Q: What does r2SCAN+rVV10 give for tetragonal RuSrB in P4/nmm, #129?
A: The PDOS(E_F) of strontium 4d orbitals per eV per atom of Sr is 0.61, the PDOS(E_F) of ruthenium 4d orbitals per eV per atom of Ru is 0.69 and the PDOS(E_F) of boron 2p orbitals per eV per atom of B is 0.19.

Task: estimate the r2SCAN result for zircon-type VScO4.
Answer: m_h (∥ ab) 3.0 m0 and m_h* along c 6.0 m0

Task: estimate the r2SCAN result for Sc3RuAg2 in P4/mmm.
Answer: computed bandgap energy 0.00 eV

Q: What does r2SCAN give for orthorhombic Al3Hf2 in Fdd2, #43?
A: The PDOS(E_F) of hafnium 5d orbitals per eV per atom of Hf is 0.82 and the PDOS(E_F) of aluminum 3p orbitals per eV per atom of Al is 0.15.

Task: estimate the r2SCAN result for rhombohedral In2BiSrO6 in R3, #146.
Answer: m_h (∥ ab) 7.8 m0 and m_h* along c 7.0 m0

Q: What does r2SCAN+rVV10 give for monoclinic CeTl2GeS4 in P2/m, #10?
A: The d_NN(Ce–S) is 2.69 Å, the d_NN(Ge–S) is 2.70 Å and the d_NN(Tl–S) is 3.19 Å.

Q: What does r2SCAN give for tetragonal Au3MgSr2As4 in P-4m2, #115?
A: The optical dielectric constant (real part, 633 nm) is 6.2 and the optical dielectric constant (imaginary part, 633 nm) is 12.

Task: estimate the r2SCAN result for orthorhombic Ni2Hf2Si3 in Cmcm, #63.
Answer: interband ε_2 at 3 eV 15 and interband ε_2 at 5 eV 12

Task: estimate the r2SCAN+rVV10 result for monoclinic Ba4AsSBr2 in P2/m, #10.
Answer: density of states at the Fermi level 0.30 per eV per atom

Task: estimate the r2SCAN+rVV10 result for orthorhombic ZnSr2Se3 in Pnma, #62.
Answer: d_NN(Zn–Se) 2.43 Å and d_NN(Sr–Se) 3.05 Å

Task: estimate the r2SCAN result for monoclinic RhNiLa2 in P21/m, #11.
Answer: PDOS(E_F) of lanthanum 5d orbitals per eV per atom of La 0.66, PDOS(E_F) of lanthanum 4f orbitals per eV per atom of La 0.068, PDOS(E_F) of nickel 3d orbitals per eV per atom of Ni 0.24 and PDOS(E_F) of rhodium 4d orbitals per eV per atom of Rh 0.18

Q: What does r2SCAN+rVV10 give for orthorhombic AuYBaTe3 in Cmcm, #63?
A: The mean net atomic charge of Ba from Bader analysis is 1.41 e, the mean net atomic charge of Y from Bader analysis is 1.87 e, the mean net atomic charge of Au from Bader analysis is -0.43 e and the mean net atomic charge of Te from Bader analysis is -0.95 e.

Task: estimate the r2SCAN+U result for orthorhombic Pt3CoO6 in Cmmm, #65.
Answer: AFM ordering temperature (T_N) 10 K, magnetic transition temperature (MFA) 15 K, Curie–Weiss θ -13 K, width of the magnon spectrum 3.1 meV, maximum magnon velocity v_max 1.4 km s⁻¹ and minimum spin-wave velocity 0.74 km s⁻¹

Q: What does r2SCAN give for the 151Eu Mössbauer spectrum of Eu2Si2O7 in P21/c?
A: The mean IS (vs. EuF3) is 0.8 mm/s.

Task: estimate the r2SCAN result for MoRhPt in I4mm.
Answer: CIE L* 87, a* (CIELAB colour) -1, CIE 1976 b* coordinate 2 and C* value in CIELAB color space 2

Task: estimate the r2SCAN result for monoclinic Rb6Te2O9 in C2/c, #15.
Answer: effective mass of electrons 0.84 m0